Calculated properties

[r²SCAN+rVV10] BiCu4O3 [P-1]: ρ_calc = 8.01 g cm⁻³, formation energy with respect to competing phases = 69 meV per atom, atomization energy per atom = 4.12 eV per atom
[DFT-r2SCAN] As1 Fe1 O1 Sr1 [P21/m, monoclinic]: max. atomic moment = 3.62 Bohr magnetons, magnetization = 0.00 T, absolute spin polarisation at the Fermi level = 0.00 %, min(E_non-FM) − EFM = -223 meV per magnetic atom